Computed values

[r2SCAN+D4] CsBa₂TlI₆ (R3): E_f = -1.92 eV per atom